First-principles data

formula & case & method & remark & migration barrier in the easiest direction minus the bulk's, plus the segregation energy [eV] \\
\hline
diffusion of the Ti self-interstitial along the coincidence interface of C54 TiSi2(001) with two sheets of graphene & matched at 1:4 surface cells, rotated by 0.1°, graphene strained by -2.8% and -3.4%, with a the shortest axis and c the longest & rev-vdW-DF2 & the same calculation in r2SCAN missed its lab check; an idealized interface; the defect's lowest form includes an antisite, and might come apart; a path might leave an antisite behind & -1.91 \\
diffusion of the Si self-interstitial along the coincidence interface of tetragonal WSi2(110) with Ti-terminated TiN(111) & 4:9 surface unit cells, twist angle 0.2°, in-plane strain in TiN of 1.2% and 0.4% & DFT (PBEsol) & the same calculation in r2SCAN missed its lab check; an idealized interface & -2.16 \\